Simulation summary

Within SevenNet-l3i5 (machine-learned potential), B2 NiAl (Pm-3m) (remark: without LO-TO splitting) is found to have a highest zone-center phonon frequency of 275 cm⁻¹.